Computed values

At the r2SCAN+rVV10 level, Al$_{7}$As$_{5}$S$_{3}$ (Pmc2$_{1}$) shows a shear modulus μ of 32 GPa and an E of 80 GPa.
At the HSE06 level, LuZnGaO$_{4}$ (P2/m) shows a calculated band gap of 3.85 eV.
According to r2SCAN+rVV10, Ca$_{3}$SiBr$_{2}$ (I4/mmm) has a formation energy per atom of -1.29 eV per atom.
At the r2SCAN level, Na$_{3}$MgAlSnO$_{6}$ (C2) shows a formation energy per atom of -2.37 eV per atom.
According to r2SCAN, Ba$_{3}$La$_{4}$Ge$_{13}$ (Cmcm) has a calculated band gap of 0.00 eV.
At the r2SCAN level, PtZrO4 (P-421m) shows a cell volume per atom of 11.9 Å³/atom.
According to r2SCAN+rVV10, a (11$\bar{2}$3)-oriented surface of Tl$_{3}$AsSe$_{3}$ (R3m) (remark: perhaps lowered by a distortion) has a specific surface energy of 0.24 J m-2.
According to r2SCAN+rVV10, CsHf$_{2}$Zr$_{2}$N$_{5}$ (P$\bar{3}$m1) has a formation energy per atom of -1.70 eV per atom.
At the r2SCAN level, Zn$_{2}$ScTi$_{2}$TaO$_{10}$ (Pbcm) shows a net spin moment of 0.00 μ_B/atom.
At the r2SCAN+rVV10 level, $\mathrm{H_{i}}$ in BaSrBi$_{6}$ (P4/mmm) (remark: in a cell of 8 atoms) shows a binding energy of an extra hydrogen atom to the host lattice of -0.62 eV and a relaxation volume of one H interstitial of 6.4 Å³.
At the r2SCAN level, Fe$_{7}$CoN$_{2}$ (Fm$\bar{3}$m) shows a net spin moment of 2.09 μ_B/atom.
At the r2SCAN level, Na$_{7}$EuBe$_{8}$SiO$_{4}$(AsO$_{4}$)$_{7}$ (P1) shows a formation energy per atom of -2.21 eV per atom.
According to HSE06, BiGaO3 (Pcca) has a cell volume per atom of 14.0 Å³/atom.
At the HSEsol level, KCu$_{15}$Ga$_{16}$Te$_{32}$ (P1) (spin polarization neglected) shows a ρ$_{calc}$ of 5.92 g/cc.
At the r2SCAN level, the (10-10) surface of Zr2CuN (P63/mmc) shows a specific surface energy of 1.55 J m-2.
At the G0W0@r2SCAN level, LiZr$_{2}$N$_{3}$ (P3$_{1}$12) (start: r²SCAN) shows a minimum direct band gap E$_{g}$ (G0W0 on r2SCAN) of 1.83 eV and a difference between the direct and fundamental band gaps (G0W0 from r2SCAN) of 0.25 eV.
At the r2SCAN level, Ca$_{4}$Ni$_{13}$ (R$\bar{3}$m) shows a cell volume per atom of 14.9 Å³/atom.
According to r2SCAN+U+rVV10, Cu$_{3}$ScO$_{6}$ (Cmmm) has a ρ$_{calc}$ of 5.46 g/cc and a decomposition energy (negative if stable) of 119 meV per atom.
At the r2SCAN+rVV10 level, Sr2CuSiH (P63/mmc) shows a formation energy per atom of -0.42 eV per atom.
According to r2SCAN, LiSrAs (Pnma) has a bulk modulus of 42 GPa.
According to r2SCAN, a (10$\bar{1}$0)-oriented surface of Li$_{2}$PtSi$_{3}$ (P6$_{3}$/mmc) (remark: on (10−10), C next to Si, H to Li and Si) has a DFT-r2SCAN energy of side-by-side CH$_{4}$ dissociation products of -0.58 eV.
In experiments on HgGa2S4 (I-4), the density is 5 g/cm³ (defect chalcopyrite). At the r2SCAN level, defect chalcopyrite HgGa$_{2}$S$_{4}$ shows a ρ$_{calc}$ of 4.86 g/cc, a decomposition energy (negative if stable) of -27 meV per atom and a cohesive energy of 3.22 eV per atom.
At the HSE06 level, KAuIn$_{2}$SeS$_{3}$ (P3m1) shows a calculated band gap of 1.86 eV.
At the r2SCAN level, HfTiSiSe$_{2}$ (P4/nmm) shows a cell volume per atom of 18.9 Å³/atom.